Calculated properties

crystal; space group; case; functional; energy of formation [eV per atom]
thallium actinium selenide TlAcSe2; Amm2; -; HSEsol; -1.55
intermetallic LaMgCu2; Fm-3m; without spin polarization; DFT (PBE); -0.15
sodium gallium telluride NaGaTe2; I4/mcm; -; r2SCAN+rVV10; -0.71
platinum chromium oxide Pt2CrO6; P42/mnm; -; r2SCAN+U; -1.19
Fe2AlO4 spinel; -; -; r2SCAN+U; -2.19
Mn2Rh4Se3S5; R3m; -; r2SCAN meta-GGA; -0.71
manganese indium gallium oxide MnIn2GaO6; P-6m2; -; r2SCAN meta-GGA; -1.97
nickel chromium oxide Ni2Cr2O7; P-31m; -; r2SCAN+rVV10; -1.65